Calculated properties

crystal, space group, case, method, formation energy [eV]
Pb₃SnSSe₃, No. 25, "neutral Pb vacancy (site 1 of 3), 32-atom cell, from the pure elements", MACE-MPA-0 (machine-learned potential), 1.22